Calculated properties

compound & space group & case & theory & remark & formation energy E_f [eV] \\
\hline
monoclinic intermetallic Fe3CoPt5Ni3 & P2/m & neutral Pt-on-Ni antisite defect (Pt_Ni) (next to 1 Co, 4 Fe and 7 Pt), 24 atoms per supercell, pure elements as reference & r²SCAN+rVV10 & doubtful: it includes the strain energy of another functional's geometry & -0.08 \\
rhombohedral scandium gallium aluminum oxide (ScGaAl2O6) & R3 & neutral O vacancy (V_O) (site 2 of 2), 40 atoms per supercell, pure elements as reference & PBEsol & - & 5.74 \\
NiS & P-3m1 & neutral S-on-Ni antisite, 36-atom cell, S-rich & PBEsol & doubtful: it includes the strain energy of another functional's geometry & 1.68 \\
MgCdGe2As4 & I-4 & neutral Cd vacancy, 32-atom cell, from the pure elements & PBEsol & doubtful: it includes the strain energy of another functional's geometry & 2.46 \\
monoclinic ordered In0.2Ga0.4Al0.4As & Cm & neutral Ga vacancy (V_Ga) (site 2 of 2), 30 atoms per supercell, pure elements as reference & PBEsol & doubtful & 3.18 \\
Ba2NaOsO6 & Fm-3m & neutral H interstitial, 30-atom cell, from the pure elements & r2SCAN & doubtful: it includes the strain energy of another functional's geometry & -0.61 \\
orthorhombic zirconium tantalum silicide (ZrTa2Si6) & C222 & neutral Zr vacancy (V_Zr), 36 atoms per supercell, pure elements as reference & vdW-DF & doubtful: it includes the strain energy of another functional's geometry & 3.25 \\
hexagonal ordered Ta0.5Nb0.5N & P-6m2 & neutral Ta-on-Nb antisite defect (Ta_Nb), 36 atoms per supercell, pure elements as reference & PBEsol & - & 0.01 \\
monoclinic BiSb3Se3Te3 & Cm & neutral Sb-on-Se antisite defect (Sb_Se) (next to 3 Bi and 3 Sb), 30 atoms per supercell, pure elements as reference & PBE+D3(BJ) & - & 1.39 \\
FeOCl-type zirconium nitride bromide & - & neutral N vacancy (V_N), 24 atoms per supercell, pure elements as reference & PBE+D3(BJ) & - & 3.75 \\
trigonal intermetallic YPdAl & P31m & neutral Al vacancy (V_Al), 27 atoms per supercell, pure elements as reference & PBEsol & - & 2.04 \\
monoclinic indium aluminum phosphide (InAl6P7) & Cm & neutral Al vacancy (V_Al) (site 3 of 6), 42 atoms per supercell, pure elements as reference & LDA & doubtful: it includes the strain energy of another functional's geometry & 5.35 \\